First-principles data

α-PdCl2(110), top Pd atom (originally bonded to 4 Cl) carrying 1 NMe2 (the surface has 1 Cl fewer), 1.55 nm² cell / r2SCAN+rVV10 / net Bader charge on the Pd atom: 0.68 e / total ligand charge by Bader partitioning: -0.04 e / outward relaxation of the Pd atom: 0.35 Å / length of the shortest bond between Pd and a surface atom: 2.33 Å / remaining back-bond count of the Pd atom to the surface: 3
wurtzite BeO, interstitial Pd / r²SCAN / Bader charge of the Pd atom in charge state +4: 1.42 e / Bader charge of the Pd atom in charge state +3: 1.13 e / Bader charge of the Pd atom in charge state +2: 0.81 e / Bader charge of the Pd atom in charge state +1: 0.39 e / Bader charge of the Pd atom in charge state 0: -0.23 e / Bader charge of the Pd atom in charge state -2: -1.59 e